Calculated properties

trigonal Al1 Mg2 Y3 [P-3m1, trigonal]
functional: optB86b-vdW
DOS within ~0.2 eV of E_F: 0.981 states/eV per atom

trigonal Al3 Cu3 S5 Se1 [P31m, trigonal]
functional: DFT-PBEsol
volume: 18.7 Å³/atom

trigonal Al1 N2 Y1 [P3m1, trigonal]
functional: DFT-r2SCAN
heat of formation: -1.46 eV/atom

monoclinic As1 Ba1 Sn1 [P21/m, monoclinic]
functional: DFT (LDA)
calculated bandgap: 0.00 eV

tetragonal In3 Ta1 [I4/mmm, tetragonal]
functional: optB88-vdW
lowest optical phonon frequency at Γ (imaginary shown as negative): 66.70 cm^-1

rhombohedral Cd1 Ga1 Sb1 Se1 [R3m, rhombohedral]
functional: PET-OMAD-S (machine-learned potential)
remark: without LO-TO splitting
highest Γ-point phonon frequency: 220 cm^-1

monoclinic Li2 Lu3 Na1 S6 [C2/m, monoclinic]
functional: DFT-PBEsol
volume: 19.6 Å³/atom

rhombohedral Mg2 Pb5 S4 Se3 [R3m, rhombohedral]
functional: BEEF-vdW
remark: doubtful: it includes the strain energy of another functional's geometry
heat of formation: -0.77 eV/atom